DFT results

With HSE06 hybrid DFT, we obtain for In2AlAsSb2 (No. 6) a calculated largest gap near E_F of 0.495 eV and a calculated energy separation between the highest filled and lowest empty states of 0.495 eV.
With HSE06 hybrid DFT, we obtain for a Nb dopant on a Si site (Nb_{Si}) in BaSi2 (No. 212) (1 in 16) a calculated largest gap near E_F of 0.669 eV, a calculated energy separation between the highest filled and lowest empty states of 0.669 eV, a cell spin magnetic moment of 3 Bohr magnetons and a largest atomic spin magnetic moment of 1.720 Bohr magnetons. Measurements on undoped BaSi2 (Pnma) find a band gap of 1.3 eV.